β-Si3N4 (space group P63/m), In on Si's site, charge -1 by DFT (r2SCAN) => In–N distance to the 3 nearest N neighbors 2.02 Å, In–N bond-stretching stiffness for each of the 3 N atoms closest to In 14.9 eV/Å², separation between indium and its 4th closest neighboring nitrogen atom 2.04 Å, In–N stretching force constant for the 4th nearest N atom 13.7 eV/Å²